Calculated properties

1. gaseous WF4, name: tungsten tetrafluoride: G0W0@ωB97X-D3(BJ)//ωB97X-D3(BJ) (remark: not checked against measurements) electron binding energy of occupied level 1, numbered downward from the highest with degenerate levels taken together 9.6 eV, electron binding energy of occupied level 2, numbered downward from the highest with degenerate levels taken together 15.4 eV, electron binding energy of occupied level 3, numbered downward from the highest with degenerate levels taken together 16.0 eV, electron binding energy of occupied level 4, numbered downward from the highest with degenerate levels taken together 16.5 eV, electron binding energy of occupied level 5, numbered downward from the highest with degenerate levels taken together 17.1 eV, electron binding energy of occupied level 6, numbered downward from the highest with degenerate levels taken together 18.3 eV
2. gaseous Ru(EtCp)Et(CO), name: carbonyl(ethyl)(ethylcyclopentadienyl)ruthenium: G0W0@ωB97X-D3(BJ)//ωB97X-D3(BJ) (remark: not checked against measurements) electron binding energy of occupied level 1, numbered downward from the highest with degenerate levels taken together 7.5 eV, electron binding energy of occupied level 2, numbered downward from the highest with degenerate levels taken together 7.6 eV, electron binding energy of occupied level 3, numbered downward from the highest with degenerate levels taken together 8.3 eV, electron binding energy of occupied level 4, numbered downward from the highest with degenerate levels taken together 8.9 eV, electron binding energy of occupied level 5, numbered downward from the highest with degenerate levels taken together 9.4 eV, electron binding energy of occupied level 6, numbered downward from the highest with degenerate levels taken together 10.1 eV
3. gaseous MnCl(CO)3, name: tricarbonylchloromanganese: G0W0@ωB97X-D3(BJ)//ωB97X-D3(BJ) (remark: not checked against measurements) electron binding energy of occupied level 1, numbered downward from the highest with degenerate levels taken together 9.3 eV, electron binding energy of occupied level 2, numbered downward from the highest with degenerate levels taken together 9.4 eV, electron binding energy of occupied level 3, numbered downward from the highest with degenerate levels taken together 11.5 eV, electron binding energy of occupied level 4, numbered downward from the highest with degenerate levels taken together 12.6 eV, electron binding energy of occupied level 5, numbered downward from the highest with degenerate levels taken together 15.3 eV, electron binding energy of occupied level 6, numbered downward from the highest with degenerate levels taken together 16.4 eV
4. gaseous PMe2(NCO), name: (isocyanato)dimethylphosphine: G0W0@ωB97X-D3(BJ)//ωB97X-D3(BJ) electron binding energy of occupied level 1, numbered downward from the highest with degenerate levels taken together 9.1 eV, electron binding energy of occupied level 2, numbered downward from the highest with degenerate levels taken together 10.8 eV, electron binding energy of occupied level 3, numbered downward from the highest with degenerate levels taken together 12.2 eV, electron binding energy of occupied level 4, numbered downward from the highest with degenerate levels taken together 12.8 eV, electron binding energy of occupied level 5, numbered downward from the highest with degenerate levels taken together 14.3 eV, electron binding energy of occupied level 6, numbered downward from the highest with degenerate levels taken together 14.6 eV
5. gaseous SrI, name: strontium monoiodide: G0W0@ωB97X-D3(BJ)//ωB97X-D3(BJ) (remark: not checked against measurements) electron binding energy of occupied level 1, numbered downward from the highest with degenerate levels taken together 5.8 eV, electron binding energy of occupied level 2, numbered downward from the highest with degenerate levels taken together 9.0 eV, electron binding energy of occupied level 3, numbered downward from the highest with degenerate levels taken together 9.6 eV, electron binding energy of occupied level 4, numbered downward from the highest with degenerate levels taken together 19.5 eV
6. gaseous Fe(OH), name: hydroxoiron: G0W0@ωB97X-D3(BJ)//ωB97X-D3(BJ) (remark: not checked against measurements; a ground state's spin is unsure) electron binding energy of occupied level 1, numbered downward from the highest with degenerate levels taken together 7.6 eV, electron binding energy of occupied level 2, numbered downward from the highest with degenerate levels taken together 9.5 eV, electron binding energy of occupied level 3, numbered downward from the highest with degenerate levels taken together 10.9 eV, electron binding energy of occupied level 4, numbered downward from the highest with degenerate levels taken together 11.1 eV, electron binding energy of occupied level 5, numbered downward from the highest with degenerate levels taken together 11.2 eV, electron binding energy of occupied level 6, numbered downward from the highest with degenerate levels taken together 11.5 eV
7. gaseous AlCl(NMe2)2, name: chlorobis(dimethylamido)aluminium: G0W0@ωB97X-D3(BJ)//ωB97X-D3(BJ) electron binding energy of occupied level 1, numbered downward from the highest with degenerate levels taken together 8.5 eV
8. gaseous BN, name: boron mononitride: G0W0@ωB97X-D3(BJ)//ωB97X-D3(BJ) (remark: not checked against measurements) electron binding energy of occupied level 1, numbered downward from the highest with degenerate levels taken together 11.6 eV, electron binding energy of occupied level 2, numbered downward from the highest with degenerate levels taken together 12.3 eV, electron binding energy of occupied level 3, numbered downward from the highest with degenerate levels taken together 12.4 eV, electron binding energy of occupied level 4, numbered downward from the highest with degenerate levels taken together 13.0 eV, electron binding energy of occupied level 5, numbered downward from the highest with degenerate levels taken together 13.5 eV, electron binding energy of occupied level 6, numbered downward from the highest with degenerate levels taken together 14.7 eV